Computed values

## monoclinic SrZrGeO$_{5}$ (C2/c), $\mathrm{Bi_{Zr}}$ center, substitution level 1/4
DFT-PBEsol results
substitution energy: 7.92 eV

## tetragonal CaLa$_{3}$In$_{12}$ (P4/mmm)
DFT-PBEsol results
density of states within about 0.4 eV of the Fermi level: 0.505 states/eV per atom